Calculated properties

VASP (PBEsol with hybrid band edges) gives 4H-SiC, doped with 10^20.5 cm⁻³ Al and 10^19.8 cm⁻³ Ge, grown at 2200 °C with anion share 1 (remark: in holes, at the solubility limit) a log10 of the doping limit in cm⁻³ of 18.09.

VASP (PBEsol) predicts that Si co-doped with In (10^18 cm⁻³) and Sb (10^19.8 cm⁻³) and grown at 900 °C (remark: in holes, at the solubility limit) has a log10 of the doping limit in cm⁻³ of 12.08.

Our DFT code (r2SCAN) predicts that 10^18.4 cm⁻³ Be-doped GaSb from growth at 450 °C and anion share 0.7 (remark: in holes, at the solubility limit) has a log10 of the doping limit in cm⁻³ of 20.31.

Our DFT code (r2SCAN) gives Zn- and S-doped GaAs (N_Zn = 10^20.7 cm⁻³, N_S = 10^17.6 cm⁻³, T_growth = 1000 °C, anion share = 0.48) (remark: in holes, at the solubility limit) a log10 of the doping limit in cm⁻³ of 20.74.